DFT results

## ScAl13N14 in P3
DFT-r2SCAN results
ε_elec from r2SCAN: 4.38

## CaZr(AsO4)2 in I-4m2
DFT-r2SCAN results
ε_elec from r2SCAN: 3.63

## B2 Hf1 O6 Sr1 in R-3
DFT-r2SCAN results
ε_elec from r2SCAN: 3.13

## Cd4 Ge2 Mg2 Se5 Te3 in P3m1
DFT-r2SCAN results
ε_elec from r2SCAN: 10.11

## chalcopyrite BeGeAs2
DFT-r2SCAN results
ε_elec from r2SCAN: 11.08

## Ga3 Mg3 N5 in P2/m
DFT-r2SCAN results
ε_elec from r2SCAN: 5.23

## Al2 O5 Si1 in Imm2
DFT-r2SCAN results
ε_elec from r2SCAN: 2.93

## Al2 Ga2 In1 Sb5 in C2
DFT-r2SCAN results
ε_elec from r2SCAN: 12.66

## Zr3TiO8 in I-42m
DFT-r2SCAN results
ε_elec from r2SCAN: 5.26

## Ca1 O6 V2 in C2/m
DFT-r2SCAN results
ε_elec from r2SCAN: 3.74

## Br5 Cs1 Ge2 in P1
DFT-r2SCAN results
ε_elec from r2SCAN: 4.65

## NaHgAsS4 in I-4
DFT-r2SCAN results
ε_elec from r2SCAN: 5.93

## Al2 Cu1 Na1 Te4 in Pmn21
DFT-r2SCAN results
ε_elec from r2SCAN: 6.66

## Al2 As2 Ga10 Se13 Zn1 in Cm
DFT-r2SCAN results
ε_elec from r2SCAN: 7.32

## Ba2 In1 Li1 Te3 in P3m1
DFT-r2SCAN results
ε_elec from r2SCAN: 6.17

## GeS2 in P42/nmc
DFT-r2SCAN results
ε_elec from r2SCAN: 5.88